DFT results

compound	symmetry	case	functional	result	expt.
Al15AsBeHf7O40	#1	-	r2SCAN0	calculated bandgap energy 6.55 eV	-
Au2C2NTi4(0001) slab	#164	slab: large	DFT-r2SCAN	E_ads(F) from r2SCAN 0.10 eV	-
calcium zirconate	#148	-	DFT-r2SCAN	elastic shear modulus 63 GPa; modulus of elasticity 164 GPa	CaZrO3 (Pnma): Young's modulus 180 GPa (ceramic)
HfK2O3	#71	-	Slack's formula on r2SCAN+rVV10's elastic constants	κ_lat at 300 K from Slack's equation 1.6 W/m·K	-